Crystal  Case  Method  Remark  ⁹¹Zr Fermi contact term A_iso [MHz]
baddeleyite (zirconium oxide)  Va_O-Mg_Zr, charge +1, spin 1/2, on the O site with 3 Zr at a mean 2.09 Å, about C1 symmetry, nucleus: Zr with 7 O at 2.05 to 2.31 Å, 2.31 Å from the atom with the most spin  HSE06  this charge is never the stable one; the isotropic part is numerically unsure by about 3 MHz; the isotropic part lacks core polarization  8.68